Task: estimate the r²SCAN result for a chemically disordered alloy of Y$_{0.767}$Zr$_{0.233}$Si [Cmcm, no. 63].
Answer: ΔH$_{f}$ -0.88 eV per atom

Task: estimate the r2SCAN+rVV10 result for a neutral Ba vacancy in BaSb2F12 [P-1] (Ba-rich).
Answer: defect formation enthalpy ΔH$_{f}$ 16.40 eV

Task: estimate the r²SCAN result for the (1 0 0) B1 tantalum(IV) carbide surface (top layer TaC, then TaC).
Answer: workfunction 3.59 eV
As measured, TaC (Fm-3m) has a work function of 3.7 eV (in vacuum, approximate).

Task: estimate the r²SCAN result for the (1 0 1) tetragonal ScZr$_{6}$In surface [P4/mmm, no. 123] (top layer ScZr, then 2 Zr).
Answer: workfunction 3.20 eV

Task: estimate the r²SCAN result for the (111) surface of CoAl6 [Cmcm] (ending in Al over Al, Al and Al).
Answer: γ$_{surf}$ 0.96 J/m^2

Q: What does r2SCAN+rVV10 give for the (1 1 0) monoclinic Ba$_{2}$TeSe$_{5}$ surface [Cm, no. 8] (top layer BaSe$_{2}$, then Te, from the bulk band edges)?
A: The ionization energy is 4.49 eV.

Q: What does r2SCAN+rVV10 give for an excess electron self-trapped as a small polaron in monoclinic C$_{22}$H$_{34}$Cu$_{2}$I$_{2}$O$_{4}$S$_{4}$ [C2/m, no. 12]?
A: The polaron self-trapping energy is 0.48 eV, the trap level below the conduction band edge is 1.83 eV and the lattice distortion energy is 1.35 eV.

Q: What does r²SCAN give for Gd2Ti2O7 [Fd-3m]?
A: The net spin moment is 0.00 μ_B/atom.

Task: estimate the r2SCAN+rVV10 result for the neutral point defect V$_{Ba}$ in rhombohedral Ba$_{8}$As$_{4}$Br$_{3}$Cl [R$\bar{3}$m, no. 166] (Wyck. 18h, x/a = 0.17, y/b = 0.83, z/c = 0.59, Ba-rich chemical potentials).
Answer: defect formation enthalpy ΔH$_{f}$ 4.81 eV

Task: estimate the r²SCAN result for a chemically disordered alloy of Gd$_{0.75}$Nb$_{0.25}$B$_{2}$ [P6/mmm, no. 191].
Answer: average magnitude of the local Gd spin moment (atomic spheres) 7.01 μ_B and average magnitude of the local Nb spin moment (atomic spheres) 0.11 μ_B

Q: What does r²SCAN give for a chemically disordered alloy of V$_{0.238}$Mo$_{0.762}$Si$_{2}$ [P6$_{2}$22, no. 180]?
A: The average magnitude of the local V spin moment (atomic spheres) is 0.16 μ_B.

Q: What does r2SCAN+rVV10 with HSE06 band edges give for the point defect Fe$_{i}$ in zinc telluride?
A: The emission linewidth at 300 K for hole capture by the 0 charge state is 0.25 eV.

Task: estimate the HSE result for IrI2Cl [C2/m].
Answer: theoretical monolayer bandgap E$_{g}$ 2.67 eV

Q: What does r2SCAN with HSE06 band edges give for F on Se's site in Ga5P3Se3 [Pmm2] (site 1b at 0 0.5 0.26)?
A: The no. of unpaired electrons for defect charge +1 is 0.00, the no. of unpaired electrons for defect charge 0 is 1 and the no. of unpaired electrons for defect charge -1 is 0.00.

Task: estimate the RPA+ on HSE06's orbitals result for Au$_{i}$ diffusion in bulk 2H-tungsten(IV) sulfide (charge state +1) (remark: r2SCAN's barrier changed by -0.10 eV from the smaller supercell to the larger, so it may not be converged in the cell's size; The program warned of gap_may_close; this method missed its lab check).
Answer: migration barrier in the (0 0 1) plane 0.26 eV

Q: What does HSE give for the (1 1 0) tetragonal Zn$_{3}$BeSe$_{4}$ surface [I$\bar{4}$2m, no. 121] (top layer Se, then 2 Zn, from the bulk band edges)?
A: The ionization energy is 6.28 eV.